{"formula": "monoclinic hafnium oxide", "case": "S–Ca defect pair (S_{O}–Ca_{Hf}), charge state +4, 3-fold coordinated O site, C1 symmetry", "xc": "r2SCAN", "remark": "the structure may be metastable in r2SCAN", "average distance between the defect S atom and 3 neighboring O atoms [Å]": 1.562, "total magnetic moment (spin contribution) [Bohr magnetons]": 0}